Mg2LaTaO6 (R-3) | HSE06 hybrid DFT | onset of strong absorption (10 per μm) 6.109 eV | reflectance at 589 nm 9.961 % | refractive index at 589 nm 1.922 | extinction coefficient at 589 nm 0.000 | refractive index at 193 nm 2.924 | extinction coefficient at 193 nm 0.775
GeMoSi (P3₂12, no. 153), biaxially strained by +1.5% in the (112̄0) plane | B1WC | calculated band gap 0.68 eV
In₅LaMn (P4/mmm, no. 123) | WC | density of states within about 0.2 eV of the Fermi level 0.631 states/eV per atom | spin polarisation near the Fermi level -28.99 % | largest spin moment on one atom 2.965 μB
LaNaO₆Zr₂ (R3, no. 146) | DFT (PBEsol) (remark: without LO-TO splitting) | top optical phonon 776 cm-1
HfO₃Zn (R3̄, no. 148) | DFT-LDA | calculated band gap 3.94 eV
InPt₂Y₂ (P4/mbm, no. 127), biaxially strained by +3% in the (001) plane | r2SCAN+SOC | volume 22.6 Å³/atom
Se₄SnV (C2/m, no. 12), keeping the VPtSe₄ lattice | rev-vdW-DF2 | net moment 0.10 μB/atom
In₃La₄ (R3̄, no. 148) | DFT (PBEsol) | lowest optical phonon at the zone centre (negative if imaginary) -59.11 cm⁻¹
Cu₇Sb (Fm3̄m, no. 225) | r2SCAN meta-GGA | energy of formation 0.10 eV/atom
Mg8TiSi3S16 (Pm) | WC (remark: doubtful: it includes the strain energy of another functional's geometry) | energy of formation -1.34 eV/atom
MoS₃TeW, ultrathin sheet, +3.2% in-plane biaxial strain | LDA (VWN) | calculated band gap 0.74 eV
Lu₃O (P6₃/mcm, no. 193) | SevenNet-0 (machine-learned potential) | lowest optical phonon at the zone centre (negative if imaginary) -248.7 cm⁻¹
CO₂ (carbon dioxide) (P4₂/mnm, no. 136), at p = 0.5 GPa | DFT-LDA | lowest optical phonon at the zone centre (negative if imaginary) 132.0 cm⁻¹
LaSc2Si4 (Immm), -0.5% biaxial strain in the (001) plane | DFT (PBEsol) | volume 18.9 Å³/atom
Ir3Rh2 (I4/mmm) | DFT (PBEsol) | density of states within about 0.2 eV of the Fermi level 1.058 states/eV per atom
BaBiO₆Rh (P3̄1c, no. 163) | MACE-MPA-0 (machine-learned potential) | volume 17.2 Å³/atom